Relaxed structures from a DFT study of these cases:
- C on O's site with added H near the interface of amorphous Al2O3 on bixbyite In2O3(001)
- C on O's site near the interface of amorphous Al2O3 on bixbyite In2O3(001)

They can include metastable forms and reference structures, such as a clean host or a free molecule. Learned potentials proposed many of the starting structures, and made any amorphous part.

A periodic cell (Al44CHIn48O137, charge +2, net moment 1 μB), relaxed in r2SCAN:
231
Lattice="10.1571 0 0 0 10.1571 0 0 0 26.5713" pbc="T T T"
O 6.696 4.129 0.056
O 2.123 4.54 0.168
O 3.909 9.354 0.32
In 0.187 4.957 0.989
In 2.648 7.72 0.958
In 0.223 9.788 1.062
In 7.96 2.718 1.155
In 2.757 2.768 1.178
In 5.305 5.41 1.168
In 7.628 7.718 1.174
In 5.275 0.505 1.284
O 9.335 1.228 2.063
O 1.225 6.41 2.111
O 6.342 9.081 2.135
O 4.267 3.978 2.189
O 4.012 6.755 2.311
O 1.739 9.135 2.403
O 3.685 1.31 2.538
O 8.831 4.156 2.464
O 6.773 6.289 2.49
O 9.102 8.64 2.465
O 6.542 1.724 2.585
O 1.421 3.624 2.592
In 7.862 0.116 3.321
In 2.699 5.216 3.291
In 0.519 7.744 3.643
In 4.963 2.66 3.745
In 10.039 2.683 3.654
In 5.541 7.724 3.652
In 2.694 0.142 3.978
In 7.833 5.22 4.023
O 4.046 8.718 4.73
O 8.798 1.272 4.839
O 1.399 1.714 4.803
O 6.491 3.671 4.798
O 1.776 6.348 4.85
O 9.143 6.803 4.78
O 6.829 9.18 4.838
O 3.704 4.134 4.874
O 9.261 4.03 5.231
O 6.37 6.434 5.216
O 1.293 9.108 5.195
O 4.143 1.33 5.263
In 0.204 0.503 6.195
In 2.738 2.708 6.203
In 7.832 2.698 6.192
In 5.272 4.901 6.207
In 0.205 5.582 6.192
In 2.725 7.779 6.185
In 7.803 7.777 6.188
In 5.28 9.966 6.182
O 6.397 1.364 7.155
O 1.32 4.055 7.184
O 4.162 6.452 7.173
O 9.237 9.125 7.152
O 6.864 4.133 7.529
O 8.795 6.368 7.534
O 3.697 9.209 7.523
O 1.763 1.29 7.554
O 9.164 1.739 7.617
O 4.08 3.684 7.643
O 1.399 6.826 7.615
O 6.47 8.759 7.609
In 7.815 0.172 8.365
In 2.743 5.269 8.385
In 0.541 2.717 8.725
In 5.648 2.718 8.72
In 4.925 7.808 8.722
In 10.024 7.799 8.716
In 2.735 0.183 9.067
In 7.843 5.243 9.059
O 4.093 1.754 9.847
O 6.491 6.834 9.807
O 6.883 1.298 9.925
O 9.183 3.674 9.875
O 1.756 4.189 9.945
O 3.695 6.404 9.949
O 1.391 8.776 9.867
O 8.793 9.23 9.913
O 1.312 1.395 10.327
O 6.436 4.059 10.285
O 9.284 6.444 10.298
O 4.143 9.172 10.307
In 5.297 0.548 11.232
In 2.755 2.784 11.209
In 5.317 5.621 11.204
In 7.85 7.785 11.225
In 7.853 2.725 11.274
In 0.204 4.904 11.297
In 2.734 7.837 11.269
In 0.162 10.021 11.259
O 4.19 4.119 12.143
O 6.376 9.123 12.162
O 1.316 6.462 12.343
O 9.262 1.387 12.408
O 6.924 6.316 12.544
O 3.716 1.453 12.626
O 6.494 1.792 12.648
O 8.82 4.133 12.649
O 1.681 9.232 12.637
O 1.432 3.644 12.747
O 4.096 6.94 12.705
O 9.18 8.767 12.659
In 7.757 0.12 13.379
In 2.783 5.294 13.399
In 5.745 7.648 13.747
In 4.986 2.82 13.772
In 10.031 2.794 13.927
In 0.553 7.766 13.861
In 2.596 0.392 13.957
In 7.964 5.305 14.182
O 3.877 4.27 14.824
O 8.992 7.052 14.842
O 6.925 8.976 14.838
H 3.732 8.352 14.993
O 6.667 3.526 15.079
O 5.464 1.218 15.243
O 8.528 1.204 15.228
O 1.036 1.381 15.176
O 6.214 6.157 15.227
O 2.105 6.208 15.274
O 9.374 4.198 15.37
C 3.176 9.176 15.482
O 1.758 8.723 15.603
Al 6.993 1.917 15.802
Al 8.015 8.114 15.893
Al 9.913 0.505 16.202
Al 5.993 4.735 16.231
Al 3.077 4.935 16.302
Al 4.379 0.363 16.401
O 1.582 3.927 16.487
O 9.263 9.105 16.739
Al 0.031 4.809 16.804
Al 1.751 7.266 16.785
O 3.469 1.721 17.022
Al 1.813 2.254 17.039
O 4.612 4.199 17.175
O 0.119 6.541 17.244
O 7.447 4.881 17.351
O 7.144 7.696 17.363
O 7.205 2.068 17.553
O 2.96 6.194 17.644
O 5.556 9.955 17.561
O 0.467 1.228 17.656
O 1.387 8.53 18.082
Al 9.81 8.149 18.341
Al 7.931 3.48 18.416
O 9.697 4.002 18.418
Al 7.491 6.315 18.373
Al 4.01 3.115 18.485
Al 5.827 8.378 18.506
O 2.225 2.954 18.712
Al 6.426 0.844 18.756
O 4.124 8.17 18.976
O 5.972 6.52 19.209
Al 3.679 6.363 19.339
Al 0.643 0.761 19.392
O 4.939 1.829 19.432
Al 2.533 8.763 19.368
O 8.773 6.958 19.451
Al 0.928 3.674 19.623
O 6.758 9.402 19.6
O 9.633 9.556 19.599
O 6.862 3.939 19.707
O 4.135 4.538 19.684
O 2.347 0.305 19.804
O 7.619 1.451 20.026
O 2.135 7.258 20.19
O 0.156 2.218 20.312
Al 5.84 5.274 20.563
O 1.739 4.755 20.75
Al 8.146 9.88 20.67
Al 3.881 1.023 20.799
Al 6.428 2.574 20.906
O 4.344 6.338 21.176
Al 8.43 6.81 21.251
Al 3.566 4.206 21.481
Al 1.468 6.341 21.528
O 3.034 2.42 21.57
O 5.509 1.196 21.743
O 7.147 5.739 21.732
Al 9.246 2.297 21.756
O 5.379 3.928 21.778
O 7.835 8.41 21.803
O 3.666 9.477 21.756
O 9.909 6.163 22.009
O 9.083 0.544 22.073
O 7.716 3.016 22.083
Al 3.95 7.723 22.173
O 0.164 3.382 22.702
O 2.328 7.301 22.791
O 1.432 0.907 22.978
Al 1.878 2.792 22.96
Al 6.789 4.238 23.073
O 2.815 4.449 23.108
Al 2.884 10.111 23.207
Al 10.103 0.03 23.422
Al 9.849 4.978 23.43
Al 6.946 8.337 23.354
Al 5.682 1.165 23.474
O 5.199 7.83 23.479
O 0.047 8.518 23.952
O 6.876 10.034 24.017
O 4.075 0.857 24.134
O 6.143 2.714 24.133
O 8.277 4.705 24.135
O 5.883 5.35 24.254
O 0.849 5.798 24.521
O 7.847 7.327 24.458
Al 1.704 7.601 24.52
O 2.498 9.237 24.639
O 1.76 2.962 24.731
O 9.474 1.023 24.815
Al 4.891 6.683 24.878
Al 2.47 4.76 24.957
O 3.17 6.682 25.303
Al 7.888 0.389 25.402
Al 7.401 5.693 25.375
Al 9.371 7.753 25.395
Al 0.498 2.153 25.613
O 4.287 4.4 25.618
Al 5.517 3.025 25.733
Al 3.229 0.369 25.752
O 6.015 6.812 26.307
O 0.86 7.993 26.297
O 8.56 9.162 26.322
O 6.871 1.363 26.428
O 4.268 1.88 26.469
O 9.666 3.22 26.545
O 8.784 6.319 26.536
O 1.607 1.051 26.566

A periodic cell (Al44CHIn48O137, charge +2, net moment 1 μB), relaxed in r2SCAN:
231
Lattice="10.1571 0 0 0 10.1571 0 0 0 26.5713" pbc="T T T"
O 6.707 4.129 0.058
O 2.129 4.543 0.166
O 3.906 9.348 0.316
In 0.189 4.949 1.002
In 2.641 7.721 0.971
In 0.22 9.794 1.069
In 7.96 2.715 1.166
In 2.759 2.765 1.18
In 5.303 5.403 1.168
In 7.628 7.713 1.179
In 5.267 0.497 1.29
O 9.327 1.225 2.069
O 1.22 6.407 2.115
O 6.334 9.072 2.134
O 4.265 3.971 2.195
O 4.004 6.744 2.307
O 1.728 9.13 2.407
O 3.673 1.298 2.541
O 8.825 4.152 2.475
O 6.766 6.283 2.492
O 9.096 8.638 2.468
O 6.533 1.715 2.585
O 1.412 3.616 2.591
In 7.849 0.106 3.329
In 2.692 5.205 3.3
In 10.028 2.677 3.667
In 0.499 7.73 3.652
In 5.527 7.712 3.656
In 4.947 2.644 3.754
In 2.678 0.127 3.987
In 7.81 5.205 4.034
O 4.021 8.693 4.734
O 8.777 1.26 4.844
O 1.378 1.695 4.809
O 6.471 3.653 4.806
O 9.12 6.787 4.785
O 6.806 9.165 4.837
O 3.682 4.111 4.881
O 1.75 6.325 4.853
O 9.236 4.012 5.242
O 6.341 6.413 5.22
O 1.271 9.09 5.198
O 4.121 1.308 5.265
In 0.175 0.479 6.204
In 2.714 2.682 6.214
In 7.804 2.679 6.208
In 5.245 4.877 6.222
In 0.177 5.563 6.205
In 2.694 7.75 6.194
In 7.772 7.758 6.193
In 5.251 9.941 6.189
O 6.359 1.344 7.162
O 1.292 4.029 7.193
O 4.121 6.417 7.18
O 9.202 9.102 7.152
O 6.824 4.105 7.542
O 8.753 6.341 7.537
O 3.661 9.181 7.523
O 1.736 1.262 7.56
O 9.135 1.713 7.624
O 1.36 6.797 7.626
O 6.429 8.73 7.609
O 4.048 3.646 7.658
In 7.769 0.153 8.371
In 2.704 5.226 8.41
In 0.514 2.693 8.733
In 5.603 2.688 8.75
In 4.877 7.777 8.727
In 9.969 7.766 8.727
In 2.696 0.138 9.072
In 7.793 5.229 9.067
O 6.431 6.808 9.812
O 6.825 1.271 9.934
O 4.042 1.71 9.895
O 9.14 3.651 9.863
O 1.341 8.734 9.872
O 8.733 9.2 9.902
O 1.732 4.129 9.981
O 3.648 6.363 9.952
O 1.268 1.349 10.318
O 6.395 4.051 10.295
O 9.212 6.428 10.319
O 4.096 9.133 10.311
In 5.277 5.6 11.244
In 7.734 7.785 11.232
In 0.111 9.999 11.238
In 5.226 0.522 11.285
In 2.697 2.661 11.278
In 7.812 2.708 11.269
In 0.143 4.872 11.287
In 2.689 7.796 11.275
O 4.179 4.003 12.135
O 6.297 9.125 12.207
O 9.225 1.374 12.383
O 1.227 6.406 12.397
O 6.453 1.804 12.635
O 6.82 6.367 12.597
O 9.085 8.775 12.595
O 1.654 9.19 12.622
O 1.376 3.596 12.733
O 8.78 4.115 12.656
O 4.017 6.828 12.672
O 3.647 1.35 12.807
In 2.75 5.175 13.271
In 7.707 0.139 13.386
In 4.974 2.793 13.819
In 0.36 7.802 13.77
In 10.004 2.741 13.946
In 5.571 7.725 13.886
In 2.521 0.147 14.149
In 7.92 5.33 14.152
O 3.834 4.337 14.807
O 7.012 9.004 14.849
O 8.946 7.018 14.901
H 3.033 7.192 14.893
O 6.747 3.578 15.08
C 4.134 9.083 15.067
O 8.731 1.171 15.203
O 5.737 1.3 15.225
O 1.196 1.486 15.184
O 2.328 6.579 15.197
O 6.177 6.159 15.256
O 9.391 4.196 15.373
O 1.108 8.957 15.453
Al 7.257 1.997 15.791
Al 7.998 8.121 15.949
Al 0.012 0.231 16.142
Al 4.654 0.452 16.301
Al 6.088 4.753 16.261
O 1.648 4.055 16.438
Al 3.193 4.968 16.352
O 3.517 1.658 16.83
Al 0.039 4.819 16.802
Al 1.683 7.416 16.772
Al 1.868 2.263 16.871
O 9.129 9.113 16.937
O 4.675 4.198 17.167
O 0.184 6.55 17.22
O 7.515 4.908 17.387
O 7.043 7.664 17.357
O 0.587 1.174 17.586
O 7.317 2.111 17.557
O 2.999 6.295 17.582
O 5.633 10.014 17.588
O 1.407 8.629 18.051
O 9.766 4.016 18.414
Al 7.467 6.342 18.399
Al 9.799 8.214 18.398
Al 4.075 3.155 18.508
Al 8.005 3.508 18.453
Al 5.855 8.437 18.512
O 2.298 2.959 18.6
Al 6.527 0.886 18.752
O 4.154 8.225 18.968
O 5.953 6.537 19.245
Al 0.71 0.787 19.332
Al 3.736 6.41 19.312
O 4.997 1.862 19.416
O 8.773 6.996 19.444
Al 2.562 8.8 19.368
Al 1.017 3.666 19.573
O 6.831 9.434 19.602
O 6.899 3.972 19.716
O 4.164 4.57 19.67
O 9.715 9.581 19.662
O 2.409 0.34 19.792
O 7.684 1.494 20.041
O 2.138 7.276 20.134
O 0.219 2.23 20.273
Al 5.86 5.297 20.588
O 1.786 4.765 20.713
Al 8.202 9.905 20.694
Al 3.918 1.043 20.788
Al 6.458 2.601 20.912
O 4.335 6.349 21.183
Al 8.453 6.832 21.259
O 3.06 2.443 21.546
Al 3.583 4.237 21.479
Al 1.493 6.354 21.487
O 5.539 1.215 21.734
Al 9.275 2.321 21.712
O 7.165 5.772 21.742
O 5.399 3.947 21.777
O 7.87 8.431 21.814
O 3.694 9.488 21.75
O 9.937 6.17 21.982
O 9.106 0.581 22.084
O 7.747 3.044 22.081
Al 3.967 7.737 22.188
O 0.191 3.402 22.665
O 2.33 7.32 22.761
Al 1.896 2.806 22.949
O 1.455 0.924 22.971
Al 6.814 4.243 23.089
O 2.831 4.459 23.102
Al 2.903 10.124 23.197
Al 10.124 0.052 23.427
Al 9.871 4.987 23.413
Al 6.968 8.345 23.36
Al 5.701 1.172 23.47
O 5.221 7.836 23.481
O 0.058 8.536 23.951
O 6.893 10.043 24.015
O 4.092 0.867 24.127
O 6.161 2.721 24.13
O 8.305 4.715 24.135
O 5.905 5.354 24.258
O 0.861 5.812 24.507
O 7.864 7.333 24.462
Al 1.714 7.605 24.505
O 2.518 9.238 24.622
O 1.756 2.98 24.719
O 9.486 1.034 24.82
Al 4.91 6.685 24.878
Al 2.482 4.772 24.955
O 3.184 6.672 25.271
Al 7.901 0.399 25.405
Al 7.419 5.695 25.38
Al 9.386 7.762 25.399
Al 0.507 2.165 25.615
O 4.298 4.388 25.622
Al 3.236 0.368 25.748
Al 5.537 3.011 25.74
O 6.024 6.811 26.311
O 0.877 7.999 26.29
O 8.569 9.169 26.326
O 6.87 1.373 26.419
O 4.273 1.874 26.47
O 8.796 6.324 26.541
O 1.614 1.055 26.559
O 9.669 3.22 26.554

A periodic cell (Al44CHIn48O137, charge +3), relaxed in r2SCAN:
231
Lattice="10.1571 0 0 0 10.1571 0 0 0 26.5713" pbc="T T T"
O 6.522 4.098 0.076
O 1.971 4.525 0.317
O 3.887 9.492 0.341
In 2.681 7.801 0.966
In 7.885 2.731 1.105
In 0.086 4.99 1.098
In 0.216 9.854 1.067
In 5.3 0.595 1.242
In 7.609 7.781 1.152
In 2.716 2.793 1.259
In 5.357 5.46 1.27
O 9.322 1.273 2.077
O 1.21 6.465 2.145
O 6.317 9.126 2.136
O 4.222 4.05 2.227
O 4.014 6.818 2.346
O 1.728 9.199 2.413
O 8.749 4.157 2.478
O 6.803 6.365 2.529
O 9.084 8.687 2.467
O 3.682 1.353 2.55
O 6.519 1.773 2.609
O 1.388 3.652 2.703
In 7.835 0.151 3.311
In 2.669 5.27 3.312
In 0.493 7.791 3.647
In 9.987 2.692 3.674
In 5.529 7.786 3.666
In 4.938 2.699 3.758
In 2.678 0.177 3.99
In 7.807 5.249 4.053
O 1.363 1.724 4.841
O 6.458 3.703 4.826
O 9.125 6.832 4.799
O 4.023 8.752 4.774
O 8.758 1.286 4.863
O 3.675 4.169 4.908
O 1.75 6.381 4.892
O 6.809 9.22 4.857
O 6.334 6.467 5.241
O 1.271 9.131 5.215
O 4.116 1.363 5.285
O 9.224 4.053 5.258
In 0.172 0.516 6.203
In 2.701 2.734 6.207
In 7.796 2.715 6.203
In 5.235 4.927 6.219
In 0.179 5.609 6.201
In 2.692 7.806 6.207
In 7.776 7.803 6.189
In 5.247 9.989 6.194
O 6.358 1.38 7.183
O 1.288 4.082 7.204
O 4.125 6.466 7.217
O 9.215 9.139 7.177
O 6.812 4.141 7.549
O 8.764 6.391 7.548
O 1.738 1.305 7.601
O 9.129 1.747 7.635
O 6.437 8.771 7.629
O 3.663 9.229 7.574
O 4.034 3.689 7.679
O 1.375 6.856 7.671
In 7.783 0.18 8.363
In 2.71 5.28 8.407
In 0.518 2.721 8.722
In 5.59 2.718 8.727
In 4.89 7.824 8.733
In 9.988 7.818 8.737
In 7.793 5.26 9.043
In 2.7 0.195 9.108
O 9.148 3.685 9.848
O 6.438 6.844 9.842
O 6.825 1.278 9.94
O 8.751 9.244 9.928
O 4.057 1.764 9.951
O 1.746 4.16 9.96
O 3.663 6.413 10.005
O 1.357 8.79 9.977
O 6.383 4.062 10.291
O 9.209 6.458 10.304
O 1.279 1.391 10.4
O 4.117 9.184 10.359
In 7.809 2.712 11.215
In 0.18 4.928 11.225
In 5.259 5.605 11.207
In 7.782 7.793 11.22
In 5.268 0.548 11.279
In 2.708 2.761 11.275
In 2.736 7.861 11.33
In 0.125 10.008 11.29
O 4.131 4.121 12.204
O 1.294 6.473 12.232
O 6.327 9.122 12.255
O 9.199 1.364 12.392
O 8.78 4.128 12.566
O 6.813 6.277 12.581
O 9.122 8.75 12.626
O 6.454 1.834 12.65
O 3.668 1.388 12.845
O 1.413 3.691 12.753
O 4.042 6.999 12.837
O 1.712 9.189 12.915
In 7.712 0.128 13.418
In 2.698 5.359 13.417
In 9.986 2.81 13.788
In 4.942 2.86 13.774
In 5.761 7.635 13.823
In 0.411 7.672 13.801
In 7.844 5.178 14.113
In 2.518 0.382 14.207
O 8.904 6.793 14.699
O 3.872 4.431 14.856
O 6.998 8.938 14.934
O 0.969 1.471 15.067
O 6.58 3.648 15.076
O 1.689 6.385 15.083
O 5.677 1.263 15.202
O 8.498 1.262 15.18
O 9.238 4.004 15.341
O 6.161 6.3 15.458
O 9.845 9.014 15.605
Al 8.308 8.067 15.724
Al 7.098 2.09 15.786
C 3.901 8.549 15.889
O 2.65 8.57 15.888
Al 9.9 0.534 15.974
Al 4.779 0.202 16.212
O 3.238 1.106 16.191
H 4.35 7.583 16.194
O 1.573 3.801 16.341
Al 5.984 4.808 16.318
Al 3.104 4.698 16.401
Al 10.137 4.647 16.684
Al 1.603 7.098 16.747
Al 1.837 2.057 16.793
O 4.635 3.97 17.162
O 0.079 6.309 17.266
O 7.462 4.898 17.385
O 0.466 1.078 17.515
O 7.183 2.062 17.547
O 8.161 7.888 17.478
O 2.846 6.025 17.565
O 5.641 9.801 17.615
O 1.242 8.392 18.007
O 9.704 3.809 18.269
Al 7.717 6.384 18.322
O 2.394 2.764 18.434
Al 7.925 3.457 18.424
Al 9.743 7.917 18.518
Al 4.129 3.15 18.635
Al 6.455 0.815 18.785
Al 5.631 8.356 18.817
O 3.93 8.025 18.899
O 6.169 6.657 19.073
Al 0.578 0.67 19.286
O 4.883 1.696 19.328
Al 1.008 3.565 19.361
Al 3.179 6.16 19.431
Al 2.39 8.694 19.351
O 9.545 9.488 19.538
O 8.904 6.75 19.614
O 2.276 0.238 19.727
O 6.794 3.904 19.671
O 4.2 4.554 19.677
O 6.618 9.428 19.783
O 7.653 1.452 20.011
O 1.777 4.916 20.149
O 0.23 2.177 20.181
O 1.957 7.303 20.303
Al 5.883 5.378 20.512
Al 8.141 9.826 20.741
Al 3.9 0.972 20.796
Al 6.491 2.607 20.956
O 4.337 6.414 21.061
Al 3.708 4.149 21.443
Al 8.553 6.747 21.38
O 3.067 2.446 21.48
Al 9.281 2.283 21.639
O 5.519 1.265 21.728
O 7.209 5.709 21.673
Al 1.608 6.144 21.689
O 3.691 9.515 21.741
O 5.432 3.979 21.774
O 7.882 8.361 21.84
O 9.148 0.539 22.015
O 7.774 3.013 22.079
O 10.026 6.08 22.098
Al 3.989 7.74 22.203
O 0.16 3.391 22.545
O 2.493 4.679 22.592
Al 1.828 2.849 22.846
O 1.471 0.979 22.936
O 2.406 7.338 22.858
Al 6.907 4.278 23.094
Al 2.911 0.002 23.21
Al 10.15 0.075 23.42
Al 6.922 8.311 23.397
Al 5.715 1.209 23.489
Al 9.958 4.927 23.498
O 5.196 7.782 23.497
O 0.106 8.568 23.948
O 6.897 10.054 23.98
O 4.085 0.949 24.101
O 6.144 2.772 24.132
O 8.396 4.68 24.175
O 6.106 5.447 24.151
O 7.941 7.376 24.453
O 1.682 3.184 24.608
O 0.887 5.861 24.588
Al 1.752 7.711 24.562
O 2.495 9.357 24.66
O 9.496 1.085 24.774
Al 4.822 6.386 24.915
Al 2.346 4.902 25.232
O 4.118 4.606 25.305
Al 7.458 5.787 25.31
Al 7.927 0.39 25.383
Al 9.434 7.794 25.412
O 3.129 6.823 25.469
Al 0.486 2.274 25.587
Al 5.283 3.293 25.583
Al 3.232 0.494 25.757
O 6.012 6.764 26.298
O 0.875 8.09 26.324
O 8.604 9.182 26.306
O 4.232 2.03 26.427
O 1.605 1.188 26.525
O 6.934 1.237 26.492
O 9.603 3.269 26.541
O 8.791 6.359 26.554

A periodic cell (Al44CHIn48O137, charge +3), relaxed in r2SCAN:
231
Lattice="10.1571 0 0 0 10.1571 0 0 0 26.5713" pbc="T T T"
O 8.821 6.352 0.012
O 6.531 4.065 0.094
O 1.98 4.524 0.286
O 3.895 9.486 0.317
In 2.701 7.788 0.947
In 7.889 2.702 1.105
In 0.1 4.968 1.092
In 7.615 7.774 1.144
In 0.228 9.849 1.052
In 5.304 0.579 1.226
In 2.719 2.787 1.224
In 5.368 5.439 1.269
O 9.326 1.252 2.079
O 1.221 6.455 2.123
O 6.317 9.111 2.127
O 4.219 4.034 2.214
O 4.021 6.801 2.334
O 1.735 9.182 2.394
O 3.678 1.341 2.526
O 8.75 4.138 2.475
O 6.809 6.352 2.523
O 9.089 8.677 2.457
O 6.519 1.751 2.602
O 1.388 3.639 2.679
In 7.836 0.132 3.298
In 2.671 5.254 3.287
In 0.493 7.772 3.622
In 5.527 7.767 3.648
In 4.932 2.679 3.736
In 9.987 2.678 3.655
In 2.675 0.161 3.963
In 7.802 5.228 4.039
O 1.356 1.702 4.812
O 6.451 3.681 4.809
O 9.121 6.815 4.779
O 4.017 8.734 4.75
O 6.804 9.202 4.841
O 8.751 1.268 4.855
O 3.667 4.147 4.891
O 1.747 6.359 4.862
O 9.215 4.029 5.247
O 6.327 6.445 5.227
O 1.263 9.111 5.194
O 4.112 1.342 5.263
In 0.163 0.496 6.182
In 2.693 2.71 6.178
In 7.786 2.692 6.185
In 5.227 4.901 6.199
In 0.173 5.587 6.165
In 2.684 7.782 6.174
In 7.765 7.783 6.163
In 5.24 9.966 6.166
O 6.344 1.354 7.171
O 1.273 4.053 7.173
O 4.112 6.44 7.184
O 9.194 9.124 7.158
O 6.796 4.11 7.529
O 8.747 6.366 7.521
O 3.657 9.207 7.543
O 1.726 1.287 7.561
O 9.111 1.722 7.628
O 1.357 6.823 7.621
O 6.427 8.748 7.608
O 4.021 3.658 7.665
In 7.76 0.16 8.351
In 2.685 5.248 8.364
In 0.503 2.709 8.693
In 5.569 2.672 8.709
In 4.872 7.801 8.695
In 9.969 7.791 8.682
In 7.786 5.232 9.009
In 2.697 0.176 9.061
O 9.127 3.672 9.827
O 6.414 6.818 9.81
O 4.035 1.72 9.938
O 1.726 4.151 9.945
O 3.611 6.394 9.946
O 1.335 8.772 9.858
O 8.72 9.216 9.919
O 6.791 1.222 9.957
O 6.373 4.025 10.245
O 1.26 1.381 10.328
O 9.212 6.448 10.281
O 4.123 9.138 10.344
In 5.209 5.541 11.116
In 7.786 2.705 11.194
In 0.157 4.907 11.213
In 7.768 7.764 11.186
In 0.124 10.007 11.218
In 5.199 0.508 11.312
In 2.678 2.709 11.261
In 2.657 7.835 11.254
O 4.129 4.051 12.138
O 9.214 1.403 12.337
O 1.193 6.463 12.364
O 6.285 9.081 12.428
O 6.838 6.242 12.479
O 6.423 1.786 12.624
O 8.759 4.13 12.561
O 9.059 8.789 12.61
O 1.667 9.218 12.636
O 1.38 3.679 12.694
O 3.983 6.879 12.672
O 3.58 1.314 12.881
In 7.745 0.178 13.316
In 2.685 5.291 13.366
In 5.646 7.456 13.678
In 4.899 2.798 13.773
In 9.984 2.84 13.805
In 0.361 7.789 13.806
In 7.894 5.264 14.097
In 2.266 0.317 14.198
O 3.761 4.254 14.777
O 8.729 7.104 14.773
O 6.689 3.57 14.988
O 0.815 1.559 15.119
O 8.455 0.897 15.19
O 5.617 1.318 15.229
O 6.149 6.132 15.244
O 9.299 4.184 15.282
O 2.2 6.391 15.272
O 6.506 8.786 15.344
O 0.977 9.1 15.33
Al 7.157 1.992 15.708
C 5.332 8.803 15.946
Al 9.966 0.141 16.123
O 3.06 1.087 16.181
Al 7.933 7.834 16.159
Al 4.62 0.43 16.3
Al 6.078 4.697 16.263
Al 3.038 4.899 16.271
O 1.52 3.919 16.377
H 5.114 7.87 16.476
Al 1.708 2.145 16.74
Al 10.078 4.723 16.755
Al 1.662 7.134 16.801
O 9.041 8.964 16.974
O 4.622 4.073 17.075
O 0.032 6.465 17.153
O 7.204 2.098 17.442
O 7.5 4.82 17.356
O 0.499 1.05 17.547
O 7.023 7.426 17.59
O 5.558 9.905 17.633
O 2.824 6.033 17.683
O 1.434 8.433 18.004
O 9.744 3.869 18.329
O 2.396 2.785 18.407
Al 9.823 8.036 18.414
Al 7.975 3.361 18.532
Al 4.111 3.252 18.551
Al 6.545 0.945 18.724
Al 7.471 6.049 18.703
Al 5.918 8.294 18.81
O 4.154 7.984 18.963
Al 0.747 0.681 19.288
O 4.969 1.842 19.282
Al 2.594 8.689 19.348
Al 1.073 3.583 19.381
Al 3.3 6.173 19.449
O 8.918 6.848 19.525
O 4.278 4.589 19.648
O 9.764 9.472 19.635
O 6.909 9.595 19.648
O 2.465 0.254 19.705
O 7.045 4.36 19.705
O 7.7 1.923 19.783
O 6.276 6.814 19.763
O 0.323 2.166 20.188
O 1.881 4.88 20.244
O 2.082 7.314 20.3
Al 3.96 1.024 20.756
Al 5.928 5.481 20.843
Al 8.342 9.646 20.75
Al 6.505 2.725 20.939
O 4.241 6.268 21.267
Al 8.607 6.704 21.345
Al 3.682 4.228 21.412
O 3.112 2.473 21.48
Al 9.303 2.305 21.583
O 5.605 1.284 21.652
Al 1.678 6.162 21.693
O 5.448 3.976 21.776
O 7.941 8.303 21.845
O 3.768 9.52 21.75
O 7.323 5.697 21.944
O 9.121 0.56 21.971
O 7.798 3.01 22.086
O 10.086 6.074 22.062
Al 3.986 7.746 22.246
O 0.176 3.398 22.512
O 2.508 4.672 22.678
Al 1.849 2.862 22.831
O 1.472 0.98 22.893
O 2.39 7.385 22.871
Al 2.926 0.024 23.175
Al 7.019 4.225 23.198
Al 10.148 0.093 23.395
Al 5.755 1.189 23.432
Al 6.963 8.254 23.398
Al 10 4.932 23.483
O 5.241 7.717 23.498
O 0.102 8.593 23.942
O 6.917 10.014 23.95
O 4.117 0.964 24.054
O 6.201 2.726 24.138
O 6.151 5.362 24.237
O 8.483 4.633 24.259
O 7.97 7.339 24.475
O 1.66 3.174 24.598
O 0.89 5.892 24.591
Al 1.768 7.733 24.566
O 2.516 9.381 24.632
O 9.487 1.09 24.747
Al 4.854 6.35 24.926
Al 2.352 4.896 25.19
O 4.122 4.588 25.304
Al 7.932 0.367 25.365
Al 7.508 5.76 25.354
Al 9.462 7.781 25.408
O 3.159 6.827 25.453
Al 0.479 2.263 25.576
Al 5.303 3.285 25.562
Al 3.253 0.497 25.731
O 6.036 6.752 26.315
O 0.902 8.098 26.306
O 8.625 9.17 26.298
O 4.244 2.019 26.402
O 1.611 1.179 26.506
O 6.946 1.202 26.49
O 9.615 3.234 26.568
